Calculated properties

[HSE06+D3] C2H8NO2P [P21/c]: calculated minimum direct energy gap = 7.180 eV
[DSH] ScCl3 [Pmmn, No. 59]: calculated minimum direct energy gap = 6.414 eV, median of the optical transition energies = 12.17 eV
[DFT-HSE06] La4Sc3InO12 [P-1], on the lattice of La4InGa3O12: calculated minimum direct energy gap = 6.263 eV
[AK13] Ca3GeO5 [P-43m, No. 215]: calculated minimum direct energy gap = 4.905 eV